Simulation summary

bare Ir(111) surface, ordered monolayer of the thiol C7H8S (R-SH → RS* + ½ H2, R = benzyl), 3.93 molecules per nm², 2 per cell; rev-vdW-DF2 (remark: this kind of calculation missed its lab check); coating thickness t (highest atom of the surface before coating to highest atom of the monolayer, H ignored) 6.4 Å